DFT results

| Formula | Case | Functional | Remark | E_seg,min (from a substitutional site in bulk CuAl2, negative if bound) [eV] |
|---|---|---|---|---|
| Mn substituting for Al at the Σ5 (310)[001] symmetric tilt grain boundary in θ-CuAl2 | one solute atom per 0.91 nm² | RPBE | not checked against measurements | -0.35 |